Calculated properties

Q: What does B2GP-PLYP-D3(BJ)//ωB97X-D3(BJ) give for the gas-phase dissociative ionization e⁻ + Rh(EtCp)2 → Rh(EtCp)⁺ + EtCp + 2 e⁻ (remark: not checked against measurements)?
A: The thermochemical onset at 0 K is 10.39 eV.

Task: estimate the CCSD(T)//ωB97X-D3(BJ) result for the ionizing electron–molecule collision e + Bi(SiH3) → SiH3 + Bi⁺ + 2e in the gas phase (remark: not checked against measurements; an atom's spin-orbit lowering may be too small).
Answer: thermochemical onset at 0 K 9.15 eV

Q: What does LDA + Kubo-Greenwood on PBEsol geometries give for random substitution of nitrogen by hydrogen in cubic TaN in Fm-3m, No. 225 (N-site fraction 12%, overall site fraction 5.8/100, no phonons, direction-averaged) (remark: not checked against measurements; may be somewhat high, as the method gives the perfect crystal a resistivity too; the perfect host distorts too; part may come from the host's own distortion)?
A: The residual resistivity ρ0 is 82.6 uOhm cm and the specific residual resistivity of the defects ρ0/c is 14 μΩ cm per % of sites.

Q: What does r2SCAN molecular dynamics give for one impact of a neutral 25 eV Ar atom on rearranged form of amorphous SiO2 with F (normally incident, aimed 0.56 Å from F at depth 1.4 Å and 0.92 Å from Si at depth 2.3 Å, substrate temperature 0 K, depths relative to the highest substrate atom, negative above it) (remark: one trajectory, not a mean; a learned potential made the glass)?
A: The nearest-neighbor distance of the projectile at t = 67.3 fs is 2.56 Å, the nearest-neighbor distance of the projectile at t = 164.5 fs is 3.11 Å, the nearest-neighbor distance of the projectile at t = 271 fs is 3.06 Å, the nearest-neighbor distance of the projectile at t = 379.7 fs is 3.31 Å and the nearest-neighbor distance of the projectile at t = 487.6 fs is 3.46 Å.